Simulation summary

In4AsN3 (P-43m, cubic), +1.5% uniaxial strain along [001] | LDA | strain energy per atom: 0.874 meV atom⁻¹ | uniaxial stress (+ tensile, − compressive): 1.114 GPa
cubic Laves phase Au2Na | PBE | electronic density of states near the Fermi level (within about 0.2 eV): 0.244 states/eV per atom
PtCoSi (Pm, monoclinic) | PBEsol | electronic density of states near the Fermi level (within about 0.2 eV): 0.749 states/eV per atom | DOS spin polarization near E_F: -38.89 % | maximum spin magnetic moment on a single atom: 0.938 μ_B
Li2CuClBr2 (P3m1, trigonal) | HSE03 | theoretical direct band gap: 3.821 eV
GeSSe, freestanding sheet | HSE06@PBE | theoretical band gap: 0.7 eV
NaCrO2 (C2/m, monoclinic), +3% uniaxial strain along [001], other dimensions held | r²SCAN | electron effective mass m*: 1.12 mₑ
CuCo2Ni (R-3m) | PET-OMat-S (machine-learned potential) | average volume per atom: 11 Å3/atom
Rb3CoSi4 (Pmmn, orthorhombic) | PBE | net magnetization: 0.2 μB per atom
Li4CuF5 (I4/mmm) | PBEsol (remark: doubtful) | cell parameter along the c axis: 21.64 Å
L21 CrFe2Al | MACE-MPA-0 (machine-learned potential) | average volume per atom: 12 Å3/atom
Ge4SSeTe2 (Pm, monoclinic) | rev-vdW-DF2 | unit cell dimension a: 4.524 Å | unit-cell edge length b: 4.000 Å | cell parameter along the c axis: 11.23 Å | crystal density: 5.365 g/cm^3 | nearest-neighbor distance averaged over all atoms: 2.627 Å | angle β between the conventional lattice vectors a and c: 90.57 degrees
Al2O3 (R3m, rhombohedral), -0.75% biaxial strain in the (0001) plane | GW (G0W0 from PBE) | theoretical band gap: 6.9 eV [experiment: unstrained Al2O3 (phase not stated): band gap 8.86 eV (perpendicular)]